Calculated properties

Formula  Space group  System  Functional  Remark  Log10 of the solubility in Br atoms per host atom (100 °C)  Log10 of the solubility in Br atoms per host atom (400 °C)  Log10 of the solubility in Br atoms per host atom (800 °C)
Rh  Fm-3m  Br trapped at a vacancy, vacancies in equilibrium, under 1 bar of Br2, if no compound forms  RPBE on rescaled r²SCAN geometries  not checked against measurements  -45.8  -26.9  -18.2
NiAl  Pm-3m  interstitial Br, under 1 bar of Br2, if no compound forms  r²SCAN+rVV10 on rescaled r²SCAN geometries  not checked against measurements; the small cell strains the interstitial, raising its energy  -108.8  -62.2  -40.6
TiSi2  Fddd  interstitial Br, Br takes a site of Si and pushes that atom out, under 1 bar each of HBr and H2, if no compound forms  RPBE on rescaled r²SCAN geometries  not checked against measurements  -70.6  -41.5  -27.9
molybdenum  Im-3m  Brᵢ center, in equilibrium with HBr and H₂ at 1 bar each, compound phases excluded  RPBE on rescaled r²SCAN geometries  not checked against measurements; the small cell strains the interstitial, raising its energy  -126.2  -71.9  -46.7